Simulation summary

Rb5LiO6 (Imm2); MACE-MPA-0 (machine-learned potential) (remark: doubtful: the cell and its end members may not have kept one structure); ΔH_mix relative to RbO (Immm) and LiO (Immm) 17.59 meV per atom